LC-ωPBE-D3(BJ)/SMD//B3LYP-D4 gives the aqueous cleavage of the Si-O bond of Si(OH)F2-OSiH3 (a cluster model of SiO2) by NH2OH (by its O) (3 further explicit waters, etchant at 1 mol/L, an alternative to the lowest path found, associative path) (remark: this method missed its lab check) a largest free energy barrier at 25 °C measured from the reactants or any preceding minimum of 81.0 kJ mol⁻¹.
r2SCAN on HSE06 geometries gives interstitial In in zinc-blende InP (F-43m) (charge +2, spin 1/2, about Td symmetry, nucleus: P with 4 In at 2.55 Å, 10.55 Å from the atom with the most spin, mean of 12 alike) (remark: the isotropic part lacks core polarization) an isotropic hfcc a(³¹P) of 8.52 MHz and an anisotropic part of the ³¹P hyperfine tensor, (A∥ − a_iso)/2 of 0.99 MHz.